[transition-state theory on r²SCAN+rVV10] amorphous SiO_x (x = 1.75) in a supercell of composition Si40O70, reaction Si-O + HCl → Si-Cl + H-O of one molecule with one Si-O bond, at one 1.64 Å bond picked for a low product, with the attacked Si bonded to 3 O and 1 Si, and the leaving O to 2 Si at an angle of 139° to the bond (remark: not checked against measurements; the glass is a bond-switching model; rough, as the saddle's unstable mode wasn't resolved; no tunnelling or back reaction): log10 of the prefactor in s⁻¹ (including the zero-point term, 25 °C) = 12.5, log10 of the rate constant in s⁻¹ (once the molecule is beside the bond, 400 °C) = 8.8, log10 of the rate per bond in s⁻¹ (in equilibrium with the gas at 1 bar, 400 °C) = -3.9, log10 of the prefactor in s⁻¹ (including the zero-point term, 400 °C) = 12.4, log10 of the rate constant in s⁻¹ (once the molecule is beside the bond, 900 °C) = 10.2, log10 of the rate per bond in s⁻¹ (in equilibrium with the gas at 1 bar, 900 °C) = -0.1
[transition-state theory on r²SCAN+rVV10] amorphous SiO2 with one OH group to six Si (modelled as Si36O75H6), reaction Si-OH + CH3OH → Si-OCH3 + H2O of one molecule with one Si-OH bond, at one 1.61 Å bond picked as typical, with the attacked Si bonded to 4 O, and the leaving O to 1 H and 1 Si at an angle of 123° to the bond (remark: not checked against measurements; the glass is a bond-switching model; other bonds change too; includes the molecule's move from another atom, where it may react more easily; no tunnelling or back reaction): log10 of the prefactor in s⁻¹ (including the zero-point term, 25 °C) = 14.3, log10 of the rate constant in s⁻¹ (once the molecule is beside the bond, 400 °C) = 0.7, log10 of the prefactor in s⁻¹ (including the zero-point term, 400 °C) = 13.5, log10 of the rate constant in s⁻¹ (once the molecule is beside the bond, 900 °C) = 6.0, log10 of the prefactor in s⁻¹ (including the zero-point term, 900 °C) = 13.3
[transition-state theory on r²SCAN+rVV10] borophosphosilicate glass with three B and two P to 14 Si (modelled as Si28B6P4O75), reaction B-O + HBr → B-Br + H-O of one molecule with one B-O bond, at one 1.38 Å bond picked as typical, with the attacked B bonded to 3 O, and the leaving O to 1 B and 1 P at an angle of 142° to the bond (remark: not checked against measurements; the glass is a bond-switching model; a higher saddle may lie on the way; no tunnelling or back reaction): log10 of the prefactor in s⁻¹ (including the zero-point term, 25 °C) = 11.8, log10 of the rate constant in s⁻¹ (once the molecule is beside the bond, 400 °C) = 0.2, log10 of the rate per bond in s⁻¹ (in equilibrium with the gas at 1 bar, 400 °C) = -6.9, log10 of the prefactor in s⁻¹ (including the zero-point term, 400 °C) = 11.8, log10 of the rate constant in s⁻¹ (once the molecule is beside the bond, 900 °C) = 5.1, log10 of the rate per bond in s⁻¹ (in equilibrium with the gas at 1 bar, 900 °C) = -1.7
[transition-state theory on r²SCAN+rVV10] silicon-rich amorphous SiN:H network in which H makes up 13% of the atoms (Si52N56H16 cell), reaction Si-H + H2 → Si-H + H2 of one molecule with one Si-H bond, at one 1.5 Å bond picked for a low transition state, with the attacked Si bonded to 1 H, 1 N and 2 Si, and the leaving H to 1 Si (remark: not checked against measurements; the glass is a bond-switching model; a higher saddle may lie on the way; no tunnelling or back reaction): log10 of the prefactor in s⁻¹ (including the zero-point term, 900 °C) = 13.3
[transition-state theory on r²SCAN+rVV10] non-crystalline SiC hydrogenated to 42 at.% H (cell formula Si40C44H60), reaction Si-CH3 + HBr → Si-Br + CH4 of one molecule with one Si-CH3 bond, for one 1.89 Å Si–C bond giving a low product, where the attacked Si has 4 C nearest neighbours and the leaving C has 3 H and 1 Si at 104°, 109° and 122° to the bond (remark: not checked against measurements; the glass is a bond-switching model; the highest of 2 saddles; a higher saddle may lie on the way; no tunnelling or back reaction): log10 of the prefactor in s⁻¹ (including the zero-point term, 25 °C) = 12.3, log10 of the rate constant in s⁻¹ (once the molecule is beside the bond, 400 °C) = -2.1, log10 of the rate per bond in s⁻¹ (in equilibrium with the gas at 1 bar, 400 °C) = -7.4, log10 of the prefactor in s⁻¹ (including the zero-point term, 400 °C) = 12.2, log10 of the rate constant in s⁻¹ (once the molecule is beside the bond, 900 °C) = 4.0, log10 of the rate per bond in s⁻¹ (in equilibrium with the gas at 1 bar, 900 °C) = -2.0
[transition-state theory on r²SCAN+rVV10] GeSe2 in the amorphous state, reaction Ge-Se + NH3 → Ge-NH2 + H-Se of one molecule with one Ge-Se bond, attack on Ge bonded to 4 Se, cleaving one typical 2.38 Å bond to Se that bridges 2 Ge at 80° (remark: not checked against measurements; a learned potential made the glass; a higher saddle may lie on the way; no tunnelling or back reaction): log10 of the prefactor in s⁻¹ (including the zero-point term, 25 °C) = 12.8, log10 of the rate constant in s⁻¹ (once the molecule is beside the bond, 400 °C) = 0.5, log10 of the rate per bond in s⁻¹ (in equilibrium with the gas at 1 bar, 400 °C) = -1.7, log10 of the prefactor in s⁻¹ (including the zero-point term, 400 °C) = 11.8, log10 of the rate constant in s⁻¹ (once the molecule is beside the bond, 900 °C) = 5.0, log10 of the rate per bond in s⁻¹ (in equilibrium with the gas at 1 bar, 900 °C) = 1.6